Calculated properties

With HSE06 hybrid DFT, we obtain for a substitutional chromium impurity at the lanthanum site (Cr(La)) in hexagonal La2O3 (No. 164) (net spin 2 μB at charge +1 and 3 μB at charge 0) a (1+/0) charge transition level above the VBM of 2.86 eV and a (1+/0) charge transition level below the CBM of 2.38 eV.
Calculations on Sb on Ga's site in zinc-blende GaSb (F-43m) (in its lowest form at each charge) with r2SCAN meta-GGA (remark: not checked against measurements) yield a (2+/1+) charge transition level above the VBM of 0.11 eV, a ∂(ε(+2/+1) − E_VBM)/∂P of 5 meV/GPa and a pressure coefficient of EC − ε(+2/+1) of 136 meV/GPa.
With r²SCAN with HSE06 band edges, we obtain for Pb on Al's site in InAl3As4 (P-43m) (an ordered alloy) (remark: spin-orbit coupling matters here, and is left out; this method missed its lab check) a (1+/0) charge transition level above the VBM of 1.34 eV, a (1+/0) charge transition level below the CBM of 0.81 eV, a (0/1-) charge transition level above the VBM of 1.78 eV and a (0/1-) charge transition level below the CBM of 0.37 eV.
Calculations on chromium at an interstitial site complexed with substitutional gold (Cr(i)–Au(Si)) in c-Si (in its lowest form at each charge) with DD-r²SCAN yield a (0/1-) charge transition level above the VBM of 1.02 eV, a ∂(ε(0/-1) − E_VBM)/∂P of 2 meV/GPa and a pressure coefficient of EC − ε(0/-1) of -19 meV/GPa.
Calculations on a substitutional rhenium impurity at the calcium site (Re(Ca)) in cubic CaF2 (No. 225) with DD-RSH-CAM (remark: spin-orbit coupling matters here, and is left out; less sure for a partly filled d or f shell; the carriers may be the host's own; a charge may not be stable; the host's gap may be too wide) yield a (4+/3+) charge transition level above the VBM of 3.22 eV and a (4+/3+) charge transition level below the CBM of 10.13 eV.
Calculations on a substitutional nitrogen impurity at the selenium site (N(Se)) in cubic ordered ZnSe0.25S0.75 (No. 215) (an ordered alloy) with DD-RSH-CAM (remark: not converged with the cell's size; a lower state may be missing; a charge may not be stable; this method missed its lab check) yield a (1+/0) charge transition level above the VBM of 0.39 eV, a (1+/0) charge transition level below the CBM of 3.32 eV, a (0/1-) charge transition level above the VBM of 0.51 eV and a (0/1-) charge transition level below the CBM of 3.20 eV.
Calculations on one Au interstitial in FSG (SiOF) with 7% F (mean over cells' lowest sites) with r2SCAN meta-GGA (remark: not checked against measurements; the glass is a bond-switching model) yield a (1+/0) charge transition level above the VBM of 3.24 eV and a (0/1-) charge transition level above the VBM of 4.01 eV.
With DD-RSH-CAM, we obtain for a substitutional potassium impurity at the tin site (K(Sn)) in rutile SnO2 (remark: the host's gap may be too wide) a (1+/0) charge transition level above the VBM of 1.95 eV, a (1+/0) charge transition level below the CBM of 2.19 eV, a (0/1-) charge transition level above the VBM of 2.22 eV and a (0/1-) charge transition level below the CBM of 1.93 eV.
Calculations on a single added Rh atom in borophosphosilicate glass of composition B:P:Si = 3:2:14 (mean over cells' lowest sites) with HSE06 on r²SCAN geometries (remark: not checked against measurements; the glass is a bond-switching model) yield a (2+/1+) charge transition level above the VBM of 1.37 eV, a (1+/0) charge transition level above the VBM of 4.36 eV and a (0/1-) charge transition level above the VBM of 4.65 eV.
Calculations on a substitutional tantalum impurity at the hafnium site complexed with a substitutional lanthanum impurity at the hafnium site (Ta(Hf)–La(Hf)) in polar orthorhombic HfO2 (No. 29) (in its lowest form at each charge) with DD-r²SCAN (remark: its two charges lie on unlike sites or axes; not checked against measurements) yield a (0/1-) charge transition level above the VBM of 5.18 eV, a ∂(ε(0/-1) − E_VBM)/∂P of 15 meV/GPa and a pressure coefficient of EC − ε(0/-1) of -3 meV/GPa.
Calculations on N on O's site next to interstitial Li in alpha-quartz SiO2 (P3221) (net spin 1 μB at charge -1 and 0 μB at charge -2, in a metastable form at charge -1) with r2SCAN meta-GGA (remark: one charge is never the lowest (negative U); the pair isn't bound at some charges; this method missed its lab check) yield a (1-/2-) charge transition level above the VBM of 6.04 eV and a (1-/2-) charge transition level below the CBM of 0.57 eV.
With HSE06 hybrid DFT, we obtain for a substitutional cadmium impurity at the indium site (Cd(In)) in tetragonal ordered In0.5Al0.5P (No. 115) (remark: may be too deep; not checked against measurements) a (0/1-) charge transition level above the VBM of 0.28 eV and a (0/1-) charge transition level below the CBM of 1.99 eV.
Calculations on the oxygen self-interstitial complexed with a substitutional aluminum impurity at the gallium site (O(i)–Al(Ga)) in monoclinic ZnGaInO4 (No. 10) (with its cations ordered, net spin 1 μB at charge -1 and 0 μB at charge -2, in a metastable form at charge -2) with HISS (remark: one charge is never the lowest (negative U); the pair isn't bound at some charges; this method missed its lab check) yield a (1-/2-) charge transition level above the VBM of 2.92 eV and a (1-/2-) charge transition level below the CBM of 1.12 eV.
Calculations on a substitutional silver impurity at the gallium site (Ag(Ga)) in zinc blende GaP (No. 216) with HSE06 hybrid DFT (remark: may be too deep; less sure for a partly filled d or f shell) yield a (0/1-) charge transition level above the VBM of 0.51 eV, a (0/1-) charge transition level below the CBM of 1.75 eV, a (1-/2-) charge transition level above the VBM of 0.98 eV and a (1-/2-) charge transition level below the CBM of 1.28 eV.
With r²SCAN with HSE06 band edges, we obtain for a substitutional rhodium impurity at the hafnium site (Rh(Hf)) in ordered Hf0.5Zr0.5O2 (No. 65) (remark: less sure for a partly filled d or f shell; the host's gap may be too narrow) a (1-/2-) charge transition level above the VBM of 3.89 eV, a (1-/2-) charge transition level below the CBM of 1.41 eV, a (2-/3-) charge transition level above the VBM of 4.23 eV and a (2-/3-) charge transition level below the CBM of 1.07 eV.
With G₀W₀@r²SCAN + r²SCAN relaxation energies, we obtain for chlorine at an interstitial site (Cl(i)) in YAG (Al5Y3O12) (No. 230) (remark: a lower state may be missing; an unsure finite-size correction; a charge may not be stable; the host's gap may be too narrow; the guest may have taken a host atom's site; not converged with the cell's size; not checked against measurements) a (3+/2+) charge transition level above the VBM of 1.61 eV.
Calculations on one excess W atom in hydrogenated a-SiN at 20 at.% H (mean over cells' lowest sites) with r²SCAN+rVV10 on r²SCAN geometries (remark: not checked against measurements; the glass is a bond-switching model) yield a (2+/1+) charge transition level above the VBM of 0.64 eV and a (1+/0) charge transition level above the VBM of 1.57 eV.
Calculations on a substitutional iridium impurity at the aluminum site (Ir(Al)) in tetragonal ordered Ga0.5Al0.5Sb (No. 115) (an ordered alloy) with DD-RSH-CAM (remark: spin-orbit coupling matters here, and is left out; less sure for a partly filled d or f shell; a lower state may be missing) yield a (1+/0) charge transition level above the VBM of 0.32 eV, a (1+/0) charge transition level below the CBM of 0.84 eV, a (0/1-) charge transition level above the VBM of 0.75 eV and a (0/1-) charge transition level below the CBM of 0.41 eV.
Calculations on a substitutional platinum impurity at the gallium site (Pt(Ga)) in cubic ordered Ga0.25Al0.75P (No. 215) (an ordered alloy) with HSE06 hybrid DFT (remark: spin-orbit coupling matters here, and is left out; less sure for a partly filled d or f shell) yield a (1+/0) charge transition level above the VBM of 0.59 eV, a (1+/0) charge transition level below the CBM of 1.71 eV, a (0/1-) charge transition level above the VBM of 1.28 eV, a (0/1-) charge transition level below the CBM of 1.03 eV, a (1-/2-) charge transition level above the VBM of 1.84 eV and a (1-/2-) charge transition level below the CBM of 0.46 eV.
Calculations on the P_Se + P_Se defect pair, side by side in one Se plane, in free-standing 1L 2H-WSe2 with dielectric-dependent range-separated hybrid r²SCAN (remark: depends on the cell's size; a charge is only barely stable; such values missed their lab check) yield a (1+/0) charge transition level above the VBM of 0.04 eV, a (1+/0) charge transition level below the CBM of 2.54 eV and a vacuum-aligned ε(+1/0) of -5.73 eV.
With HSE06 hybrid DFT, we obtain for ruthenium at an interstitial site (Ru(i)) in tetragonal ordered AlSb0.5As0.5 (No. 115) (an ordered alloy) (remark: a lower state may be missing; spin-orbit coupling matters here, and is left out; less sure for a partly filled d or f shell; a charge may not be stable; this method missed its lab check) a (2+/1+) charge transition level above the VBM of 0.13 eV and a (2+/1+) charge transition level below the CBM of 1.21 eV.
Calculations on a substitutional calcium impurity at the titanium site (Ca(Ti)) in anatase (TiO2) with r²SCAN with HSE06 band edges (remark: the host's gap is unsure; the carriers probably lie mostly on the host's atoms) yield a (0/2-) charge transition level above the VBM of 1.07 eV and a (0/2-) charge transition level below the CBM of 2.56 eV.
Calculations on an aluminum monovacancy complexed with a substitutional oxygen impurity at the arsenic site (V(Al)–O(As)) in zinc blende AlAs (in its lowest form at each charge) with HSE06 hybrid DFT (remark: not checked against measurements) yield a (1-/2-) charge transition level above the VBM of 1.06 eV, a ∂(ε(-1/-2) − E_VBM)/∂P of -8 meV/GPa and a pressure coefficient of EC − ε(-1/-2) of -13 meV/GPa.
Calculations on chlorine at an interstitial site (Cl(i)) in C-type Dy2O3 with r²SCAN with HSE06 band edges (remark: a lower state may be missing; the guest may have taken a host atom's site; a charge may not be stable; the host's gap may be too narrow; 4f levels left out) yield a (1+/0) charge transition level above the VBM of 1.39 eV and a (1+/0) charge transition level below the CBM of 4.06 eV.